H-passivated Si(111) surface with one H bonded to each top-layer Si, band of the Si-H stretch of SiH bonded to three Si (the higher in wavenumber of 2 such; 2 modes per cell) at the reacting site after the step Si-H* + Hf(NEtMe)4 → Si-Hf(NEtMe)3* + HNEtMe, simulation cell of 1.2 nm² / r2SCAN+rVV10 (remark: not checked against measurements; this method's intensities are noisy on Si and Ge, and weak ones by twofold or more; the product may have lower forms) / IR intensity per cell with the field normal to the surface: 19 km/mol
α-cristobalite SiO$_2$(101) surface with 4.9 single silanol groups per nm², band of the bend of CH bonded to two C and Hf (mixed with the C-C stretch of CH bonded to two C and Hf; the 3rd highest in wavenumber of 5 such; 2 modes per cell) at the reacting site before the step O-Hf(C5H5)(NMe2)2* → O-HfH(C5H5)(NMe2)* + MeN=CH2 (earlier: HfCp(NMe2)3 binds at O-H and loses NMe2 as HNMe2), simulation cell of 1.6 nm² / rev-vdW-DF2 (remark: not checked against measurements) / IR intensity per cell with the field normal to the surface: 13 km/mol